Computed values

Compound	Symmetry	Method	Result
CaBiO2Br	I4mm	r²SCAN+rVV10	density 6.21 g/cm³; energy above competing phases -67 meV/atom
monoclinic Pb2CdWO6	Pc, #7	DFT (r2SCAN)	formation energy -1.7 eV/atom
hexagonal Cr2GaN	P63/mmc, #194	DFT (r2SCAN)	bulk modulus 152 GPa
tetragonal LiBaCuS2	I-4m2, #119	DFT (r2SCAN)	density 4.64 g/cm³; energy above competing phases 4 meV/atom; cohesive energy 4.17 eV/atom